DFT results

Compound, Symmetry, Case, Theory, Remark, Result
(10-10)-oriented Sn4AuPd6Cu surface, P-3m1, t_film = 11.7 Å, PBEsol, -, calculated band gap 0.00 eV
AgTl3Te2, P21/c, "Pb substituting for Tl (12-fold site), 1 in 12", r2SCAN, -, lattice constant a 11.22 Å; lattice constant b 7.480 Å; lattice constant c 10.09 Å; mean distance from the doped site to its 12 nearest neighbours 3.577 Å; change in volume per atom -0.705 %
RuCo2GeSi2, P4mm, "(110) surface, 4.1 Å film", PBEsol, -, density of states within about 0.2 eV of the Fermi level 0.646 states/eV per atom; largest spin moment on one atom 0.000 μB
YZr3, P63/mmc, "(10-11) surface, 7.7 Å film", r2SCAN, -, surface energy 1.45 J/m²
Ta3Ni4, I4/mmm, -, HSE06, -, density of states within about 0.2 eV of the Fermi level 0.358 states/eV per atom
(100)-oriented CuPd2Ta surface, I4/mmm, t_film = 5.8 Å, HSE06, -, work function 4.77 eV
ordered Ba0.5Sr0.125Ca0.375, P4/mmm, "neutral strontium interstitial (Sr_i), 32-atom host supercell", HSE06, -, density of states within about 0.4 eV of the Fermi level 1.268 states/eV per atom
TaMn4Rh, F-43m, "Ru substituting for Rh, 1 in 4", PBEsol, "doubtful: the average over energy may be far from the value at the Fermi level itself, and can even change the other way", density of states within about 0.4 eV of the Fermi level 1.222 states/eV per atom